DFT results

interstitial O near the interface of HfO2 on Si(001), 3.5 Å into the Si from interface 1, the upper (001) face of Si against HfO2, bonded to 2 Si at charge 0 / r2SCAN (remark: one site in one model; shallow levels aren't counted) / thermodynamically stable charge state across the entire band gap of Si 0.00 e
isolated K atom dissolved in a-SiOC (9% C, no H), charge state +1, averaged over cells / r2SCAN (remark: not checked against measurements; the glass is a bond-switching model; a lower path may be missing) / effective migration barrier over 10 Å, measured from the lowest site 0.45 eV
Si0.5Ge0.5(100)-(2×1), with one H on each dimer atom, after adsorbing 3.3 O per nm², reaction H2O(g) → O(surface) + H2(g), 1.23 nm² cell / RPBE//r²SCAN+rVV10 (remark: r2SCAN+rVV10 missed its lab check on metals; a rebuilt layer, which a real surface needn't reach; one random arrangement of the alloy) / coverage-averaged reaction energy, 0 → this coverage -0.80 eV
isolated system of one neutral indium atom and one neutral lanthanum atom, lowest-lying state found, classical elastic scattering, repulsive part of the interaction, vs. relative kinetic energy / scalar-relativistic PBE0 (remark: not checked against measurements) / transport cross section at 100 eV 5.86 Å² / transport cross section at 300 eV 3.67 Å² / transport cross section at 1000 eV 2.08 Å² / transport cross section at 3000 eV 1.12 Å²
Zn and Hf co-doped wurtzite AlN (16.7% and 16.7% of cation sites, respectively), (0001) film, biaxial strain ε = +3%, one quasi-random cation arrangement in an Al32Zn8Hf8N48 cell / r²SCAN+rVV10 (remark: this method missed its lab check) / electronic dielectric constant in the basal plane 5.12 / electronic dielectric constant along [0001] 5.35
aqueous SiH3-Br + OH⁻ reaction (Si-Br bond broken), 1 M etchant, +3 explicit H2O, direct reaction, no adduct formed / DLPNO-CCSD(T)/CBS//B3LYP-D4 plus ωB97M-V/SMD solvation (remark: this method missed its lab check) / reactant-complex free energy at 25 °C, referenced to the free reactants 31.7 kJ mol⁻¹ / relative Gibbs energy of the post-reaction complex (25 °C, separated reactants as zero) -108.5 kJ mol⁻¹
the gas-phase dissociative ionization e⁻ + HfBr(NMe2) → Hf(NMe2)⁺ + Br + 2 e⁻ / B2GP-PLYP-D3(BJ)//ωB97X-D3(BJ) (remark: not checked against measurements; the spin-orbit correction may lower a closed shell slightly too much) / thermodynamic threshold energy at 0 K 10.44 eV
the reaction cyclo[CH(O)CHCHCHCHCH]* + O* → cyclo[CCHCH(O)CHCHCH]* + OH* on Ir(211) / rev-vdW-DF2 (remark: not checked against measurements) / ΔE_r (each adsorbed species calculated separately) 0.52 eV
unsupported w-AlN(10-10) film (P6_3mc, 6 cation layers), double-sided adsorption, 2 NH3 per side per (2×1) cell of 31 Å² / r²SCAN+rVV10 (remark: not checked against measurements; sensitive to the arrangement of H) / size of the vacuum-level shift from one face to the other 0.00 eV / ionisation potential shift relative to the clean slab (measured from the bulk valence band maximum, averaged over the two faces) -0.30 eV
the gas-phase insertion WOCl4 + SiCl2 → WO(SiCl3)Cl3 / ωB97X-D3(BJ) / length of the reacting W–Cl bond in the first reactant 2.28 Å / MBO(W–Cl) for the reacting bond in the first reactant 1.10 / W Hirshfeld charge (first reactant) 0.69 e
amorphous In-Ga-Zn-O (In:Ga:Zn = 4:1:1), In atom (bonded to 6 O; to 5 O without the defect; 3.14 Å from the defect) at interstitial H (charge -1; as a hydroxyl; nearest metals Ga at 2.5 Å, In at 2.6 Å, In at 2.7 Å, Ga at 2.8 Å and In at 3.1 Å) / LAK on r²SCAN geometries (remark: such values missed their lab check, which had only other elements; a learned potential made the glass; metals trap two of the electrons, and in HSE06 such forms are almost never as stable as charge +1; includes a lasting rearrangement of the glass; the sign means little, as η is near 1) / ¹¹⁵In quadrupolar coupling constant C_Q -165 MHz
gas-phase dissociative attachment (e + ZrCl3(O2CH) → O2CH + ZrCl3⁻) / B2GP-PLYP-D3(BJ)//ωB97X-D3(BJ) (remark: not checked against measurements; a ground state's spin is unsure; spin-contaminated) / thermodynamic threshold energy at 0 K 4.18 eV
H3O⁺-assisted Si–O bond cleavage by H3PO4 in the low-k organosilicate cluster model Si(CH3)(OH)2-OSiH3 in aqueous solution, extra explicit H2O: 3, etchant: 1 mol/L, preassociated, mechanism: associative / ωB97M-V/SMD//B3LYP-D4 (remark: this method missed its lab check) / reactant-complex free energy at 25 °C, referenced to the free reactants 13.4 kJ mol⁻¹ / Gibbs energy of activation for TS1 measured from the separated reactants (Si-O formation and H transfer, 25 °C) 73.6 kJ mol⁻¹ / Gibbs free energy of the intermediate (adduct) relative to the separated reactants at 25 °C 69.5 kJ mol⁻¹ / free-energy change from the separated reactants to the second transition state (Si–O bond scission accompanied by hydrogen transfer) at 25 °C 75.3 kJ mol⁻¹ / relative Gibbs energy of the post-reaction complex (25 °C, separated reactants as zero) 32.5 kJ mol⁻¹
dissociation of adsorbed SiH3Cl into adsorbed SiH2Cl and H on Mo(110) / optB88-vdW//rev-vdW-DF2 (remark: the same calculation in rev-vdW-DF2 missed its lab check; it probably has a faster way to split; no saddle, as the path falls straight to the products) / energy of the highest point on the proposed path relative to the adsorbed reactant 0.01 eV / energy of the highest point on the proposed path relative to the gas-phase reactant -2.32 eV
SiH4 adsorbed on GaN(10-10), with one F on each top Ga and one H on each top N, coverage 1.01 per nm², intact / r²SCAN+rVV10 / adsorption-induced deformation energy of the surface 0.00 eV / deformation energy of the adsorbate 0.00 eV / interaction energy of the deformed adsorbate and surface -0.32 eV / nonlocal correlation contribution to the adsorption energy (dispersion) -0.15 eV / ΔZPE_ads 0.04 eV / highest harmonic wavenumber of the adsorbate 2268 cm⁻¹
a (001) superlattice of rutile TiO2 and GeO2, 3 and 1 cation planes in turn, stress-free, space group Amm2, the ideal rutile cell's axes a ≤ b / PBEsol on r²SCAN+rVV10 geometries (remark: not checked against measurements) / average BEC of O along a -2.78 e / avg. O Born effective charge (BEC, bb component) -2.78 e / site-averaged BEC of O along c -3.33 e
isolated system of one neutral bromine atom and one neutral cadmium atom, lowest-energy electronic solution found / scalar-relativistic r²SCAN / E(HOMO) at a distance of 2.2 Å -5.46 eV / E(HOMO) at a distance of 2.4 Å -5.76 eV
yttrium monosilicide (YSi) in Cmcm, point defect Si_i / PBEsol + transition-state theory with r²SCAN vibrations (remark: the same calculation in r2SCAN missed its lab check on diffusion in compounds; a lower path may exist) / log10 of the defect diffusion coefficient along the a axis in cm²/s at 300 °C -13.3
coincidence interface of Mo(110) with Ru(0001), surface cell ratio 15:16, misorientation 24.7°, Ru strain ε1 = 3%, ε2 = 0.9% / r2SCAN (remark: an idealized interface) / d_min(Mo-Ru) across the interface 2.43 Å
gaseous HBr, name: hydrogen bromide / ωB97M-V without VV10//ωB97X-D3(BJ) (remark: not checked against measurements) / isotropic static electronic polarizability 3.60 Å³
P at the Σ5 (310)[001] symmetric tilt grain boundary in fcc Rh, one solute atom per 0.91 nm² / PBEsol (remark: only its sign in r2SCAN was checked against measurements) / Rice-Wang change in cleavage work per impurity atom (negative when embrittling), impurity at its minimum-energy site on either cleaved surface -0.81 eV
magnesium-doped zinc blende ZnO, 66.7 at.% on the cation sublattice, relaxed lattice parameters and positions (zero stress), one Mg32Zn16O48 SQS, no configurational averaging / PBEsol (remark: not checked against measurements) / lattice parameter a 4.561 Å
an O vacancy near the interface of SiO2 on the polar faces of GaN, 4.1 Å into the amorphous SiO2 from interface 2, the N face, (000-1), of GaN against SiO2, at a site bonded to 2 Si / HSE06 (remark: one site in one model; shallow levels aren't counted) / stable charge state at the VBM of GaN 2 e / stable charge state at the CBM of GaN 0.00 e
the gas-phase reaction HfCl4 + SiF(OH)(OSiH3)2 → Hf(OSiF(OSiH3)2)Cl3 + HCl, second reactant: a molecular model of a silanol beside a fluoride; surface modeled: silica / ωB97X-D3(BJ) / length of the reacting Hf–Cl bond in the first reactant 2.31 Å / MBO(Hf–Cl) for the reacting bond in the first reactant 1.17 / Hf Hirshfeld charge (first reactant) 0.66 e / internuclear distance of the reacting H–O bond in the second reactant 0.96 Å / Mayer's bond order for the reacting hydrogen-oxygen bond in the second-listed reactant 0.93